{"compound": "exchange reaction HfI4(g) + SiH2Cl2(g) → HfClI3(g) + SiH2ClI(g)", "method": "ωB97X-D3(BJ)", "activation entropy at 298 K and 1 bar relative to the separated reactants on the singlet surface [J/(mol K)]": -163.9, "ΔZPE‡ (singlet, relative to separated reactants) [kJ mol⁻¹]": 2.2}
{"compound": "gaseous GeMe2Br2⁺", "system": "doublet, cation of: dibromodimethylgermane", "method": "ωB97X-D3(BJ)", "charge on the Ge atom from Hirshfeld population analysis (HPA) [e]": 0.49, "Hirshfeld charge per methyl ligand [e]": 0.08, "Hirshfeld net atomic charge on each bromine [e]": 0.17, "spin population (Hirshfeld) of the germanium atom": 0.01, "sum of Hirshfeld atomic spin populations within each CH3 ligand": 0, "Hirshfeld spin population per Br atom": 0.50}
{"compound": "β-Si3N4(0001) with 6.0 NH2 and 6.0 NH per nm²", "system": "band of the scissor of NH2 bonded to Si (one mode per cell) at the reacting site after the step N-MoCl4* + NH3 → N-MoCl3(NH2)* + HCl (earlier: MoCl5 binds at N-H and loses Cl as HCl; one surface proton had also moved), 1.5 nm² cell", "method": "GGA-PBEsol", "remark": "such values missed their lab check in r2SCAN+rVV10; the product may have lower forms", "harmonic frequency [cm⁻¹]": 1448}
{"compound": "interstitial O at the metastable form of the coincidence interface of NiAl(110) with N-terminated wurtzite AlN(000-1)", "system": "one solute atom per 0.93 nm², matched at 8:11 surface cells, rotated by 12.4°, AlN strained by 3.7% and -2.7%", "method": "GGA-PBEsol", "remark": "not checked against measurements; an idealized interface, with no sites tried inside the AlN; the clean interface may be only metastable", "lowest segregation energy relative to an interstitial site in bulk NiAl (negative = favored) [eV]": -2.42}
{"compound": "substitutional N on the O site in amorphous In-Zn-O (In:Zn = 1:3)", "system": "on O site, pre-defect bond distances 2.02 Å to Zn and 2.11/2.11/2.45 Å to In, EC − EF = 0, w.r.t. ½N2 and ½O2", "method": "HSE", "remark": "a learned potential made the glass; not checked against measurements, and a related check on crystals missed; one site in one model", "E_f (q = +1) [eV]": 5.21, "E_f (q = -1) [eV]": 4.18}
{"compound": "amorphous In-Ga-Zn oxide (In:Ga:Zn = 1:4:1)", "system": "Ga atom (neighbours O at 1.82, 1.83 and 1.93 Å; nearest metal Ga at 2.89 Å; 1.74 Å from the defect) with the most spin in its sphere at an O vacancy (charge +1; the missing O was bonded to 3 Ga; nearest metals Ga at 1.7 Å, Ga at 1.9 Å, Ga at 2.6 Å, Zn at 3.4 Å and Ga at 3.4 Å)", "method": "HSE06 on r²SCAN geometries", "remark": "a learned potential made the glass; this form is never the stable one in HSE06", "s contribution to the local spin moment in the PAW sphere [electrons]": 0.074, "p component of the local spin magnetization in the PAW sphere [electrons]": 0.099, "d spin density integrated over the atom's PAW sphere [electrons]": 0.012}
{"compound": "amorphous TiO2 surface with an OH density of 4.1 nm⁻²", "system": "reaction MoO2Br2 → MoO2Br* + Br*, in-plane cell area 1.46 nm²", "method": "rev-vdW-DF2//r²SCAN+rVV10", "remark": "r2SCAN+rVV10 missed its lab check on barriers; one patch of a glass that a learned potential made; the saddle may be that of another motion", "energy barrier with respect to the adsorbed state [eV]": 0.31, "TS energy relative to separated reactants [eV]": -0.69}
{"compound": "gas-phase ion-pair formation e⁻ + SiMeI2 → SiI2⁻ + CH3⁺ + e⁻", "method": "CCSD(T)//ωB97X-D3(BJ)", "remark": "not checked against measurements", "Eth (thermochemical, 0 K) [eV]": 10.11}
{"compound": "alpha-quartz O2Si", "space_group": "P3221, trigonal", "system": "substitutional B impurity at the Si site (BSi), overall spin moment 2 μB when the defect charge is +1, 1 μB when it is 0, metastable arrangement when it is 0", "method": "HISS", "remark": "the same atoms are lower as another defect; such values missed their lab check", "effective harmonic phonon energy of the q = +1 potential energy curve in the +1/0 configuration coordinate diagram [meV]": 43, "energy released on relaxing charge state 0 from the equilibrium geometry of charge state +1 to its own [eV]": 2.02, "Huang-Rhys parameter for charge state 0, from the relaxed geometry of charge state +1": 49, "effective harmonic phonon energy of the q = 0 potential energy curve in the +1/0 configuration coordinate diagram [meV]": 36, "FWHM at 0 K of the luminescence from electron capture by a centre of charge +1 [eV]": 0.62}
{"compound": "4.5 HF/nm² adsorbed on hydroxylated monoclinic ZrO2(-111) with an initial bridging-OH coverage of 4.5 nm⁻²", "system": "removal of one surface atom as H2O(g), 1.33 nm² slab cell", "method": "rev-vdW-DF2//r²SCAN+rVV10", "remark": "not checked against measurements; a rebuilt layer, which a real surface needn't reach; an upper bound", "removal energy of the most easily removed site found, with surface species providing any ligands [eV]": 1.23}
{"compound": "fluorine-terminated m-HfO2(-111) with a F surface density of 18.3 nm⁻²", "system": "etch step *HfF5 + *O + HF(g) + HF(g) → *HfF5-F + *O-H + HF(g) (HF splitting its H-F bond over HfF5 and O, with a second HF as the proton's relay), 1.31 nm² slab cell", "method": "RPBE//r²SCAN+rVV10", "remark": "not checked against measurements; other bonds change too; the barrier may be largely the molecule's release from another site; the surface is metastable, as it has a lower form", "reaction barrier with respect to the adsorbed reactant [eV]": 1.02, "TS energy relative to separated reactants [eV]": 0.97, "overall activation barrier including product desorption (maximum energy increase from any state to a subsequent one) [eV]": 1.27}
{"compound": "amorphous In-Ga-Zn oxide (In:Ga:Zn = 4:1:1)", "system": "In atom (bonded to 5 O; 3.87 Å from the defect) at an O vacancy (charge 0; the missing O was bonded to 3 In and 1 Zn; nearest metals In at 1.9 Å, In at 2.0 Å, In at 2.4 Å, Zn at 2.7 Å and Ga at 3.6 Å)", "method": "HSE06 on r²SCAN geometries", "remark": "such values missed their lab check, which had only other elements; a learned potential made the glass; it may ionize in a larger cell", "¹¹⁵In quadrupole coupling C_Q (eQV_zz/h) [MHz]": -134}
{"compound": "gas-phase reaction RuCpI(CO)2 → RuCpI(CO) + CO", "method": "a collision-limit estimate on r²SCAN-D4//PBE0-D3(BJ)", "remark": "not checked against measurements", "log10(k∞,max/s⁻¹) at 200 °C": -2.8, "log10(k∞,max/s⁻¹) at 300 °C": 0.9, "log10(k∞,max/s⁻¹) at 400 °C": 3.4}
{"compound": "Sc(C2H4)Cp2 adsorbed on Al/Sc-terminated Al3Sc(111)", "method": "rev-vdW-DF2", "shortest C–Al bond length between adsorbate and surface [Å]": 2.25, "shortest C–Sc bond length between adsorbate and surface [Å]": 2.36, "longest Sc-C bond length in the adsorbate [Å]": 2.51, "longest C–C bond in the adsorbed species [Å]": 1.50}
{"compound": "bare β-Mo2N(001)", "method": "r²SCAN+rVV10", "remark": "the slab's magnetism may be an artefact", "vacuum work function [eV]": 3.77}
{"compound": "dissociative electron capture by gaseous TaHCl to give TaH + Cl⁻", "method": "PBE0-D3(BJ)//ωB97X-D3(BJ)", "remark": "not checked against measurements; includes a large, rough spin-orbit shift; a ground state's spin is unsure", "Eth (thermochemical, 0 K) [eV]": 1.50}